Computed values

## BiCu2BS4 (10-12) surface (P3121)
r2SCAN results
E_vac − E_VBM: 5.5 eV

## NbO2Br (Pnma)
r2SCAN+rVV10 results
bulk modulus K: 47 GPa

## Co3Te8 (R-3)
r2SCAN+rVV10 results
formation enthalpy: -0.1 eV/atom

## CsKLiBiO3 (P21/m)
r2SCAN results
mean atomic volume: 21 Å³/atom